DFT results

Pca2_1 Hf0.5Zr0.5O2(001) ferroelectric capacitor with RuAl(110) top and bottom electrodes in short circuit, 8 cation planes thick, ordered alloy, CsCl-type RuAl strained to fit the film, abrupt single-domain model, polarization counted from cubic fluorite, with 1/2 F added for each outermost cation at its top interface, polarized toward the top interface, at the interface that the polarization points away from by r²SCAN+rVV10 (remark: not checked against measurements) → areal density of contacts from the film's Zr to the electrode's Al 2.5 per nm², shortest length of contacts from the film's Zr to the electrode's Al 2.95 Å, mean length of contacts from the film's Zr to the electrode's Al 2.98 Å, areal density of contacts from the film's Hf to the electrode's Al 5.0 per nm², shortest length of contacts from the film's Hf to the electrode's Al 3.07 Å, mean length of contacts from the film's Hf to the electrode's Al 3.24 Å